aqueous [Pt(NO3)(H2O)3]⁺, square planar, singlet, ligand bound by 1 O; ligand, in any protonation state: nitrate | B3LYP-D4/C-PCM with no outer waters | highest harmonic wavenumber 3757 cm-1
bare Au(111), ordered monolayer of the phosphonic acid C8H19O3P (R-PO(OH)2 → RPO3H* + ½ H2, R = octyl), 3.92 molecules per nm², 2 per cell | rev-vdW-DF2 (remark: this kind of calculation missed its lab check; such tilts were far too large; without the herringbone reconstruction) | mean tilt of the tails from the surface normal 45 degrees
gas-phase ion-pair formation e⁻ + Ti(OMe)3(SMe) → Ti(OMe)2(SMe)⁺ + OCH3⁻ + e⁻ | r²SCAN-D4//ωB97X-D3(BJ) (remark: not checked against measurements) | thermochemical threshold energy at 0 K 9.22 eV
B-substituted wurtzite AlN (16.7% cation-site substitution), (0001)-oriented film at +2% biaxial strain, single Al40B8N48 special quasirandom structure | PBEsol (remark: not checked against measurements) | static permittivity perpendicular to c (at fixed strain) 9.88 | static permittivity along c (at fixed strain) 10.83
hydroxylated wurtzite ZnO(0001), with 5.6 bridging OH per nm², surface O atom (bonded to H and Zn, and to C of the adsorbate; donating an H bond to O; 0.6 Å above the adsorbate-free surface's top heavy atom) beside intact adsorbed acetic acid, coverage 0.92 per nm² | HSE06 ΔSCF on r²SCAN+rVV10 geometries (remark: the slab has an unscreened polarization field; the slab's own field lowers the top's lines by roughly 0.2 eV against the substrate's; at best metastable, as a reacted form is lower; a bond of the surface opens) | core-level O 1s binding energy (from the vacuum level of the adsorbate-free surface, calibrated to one measured line) 535.03 eV | core-level O 1s binding-energy shift (relative to the substrate's own line) 1.91 eV
reaction Mo(N(CH3)2)4(NH)* → Mo(HN(CH3)2)(N(CH3)2)3N* on Mo/N-terminated β-Mo2N(001) | harmonic transition-state theory on r²SCAN+rVV10//rev-vdW-DF2 (remark: the same calculation in rev-vdW-DF2 missed its lab check on barriers) | log10 of the forward rate constant in s⁻¹ (200 °C) -0.8 | log10 of the forward rate constant in s⁻¹ (300 °C) 1.6 | log10 of the forward rate constant in s⁻¹ (400 °C) 3.2 | log10 of the backward rate constant in s⁻¹ (300 °C) 5.6
alpha-Al2O3, Pt interstitial, lowest-energy configuration for each charge state | HSE06 (remark: the supercell may bias an open shell's anisotropy; not checked against measurements) | change in formation energy at a hydrostatic volume change of -1.5% (charge +1, Fermi level at the valence band top) 519 meV | change in formation energy at a hydrostatic volume change of +1.5% (charge +1, Fermi level at the valence band top) -507 meV | change in formation energy at -2% biaxial strain in the (001) plane (charge +1, Fermi level at the valence band top) 979 meV | change in formation energy at +2% biaxial strain in the (001) plane (charge +1, Fermi level at the valence band top) -789 meV | change in formation energy at -1% strain under uniaxial stress along [100] in the most favourable orientation (charge +1, Fermi level at the valence band top) 154 meV | change in formation energy at +1% strain under uniaxial stress along [100] in the most favourable orientation (charge +1, Fermi level at the valence band top) -150 meV
MoO2Cl2 adsorbed on bare monoclinic HfO2(-111), coverage 0.76 per nm², intact | ωB97M-V//r²SCAN+rVV10 (remark: not checked against measurements) | adsorption energy (negative if bound) -3.10 eV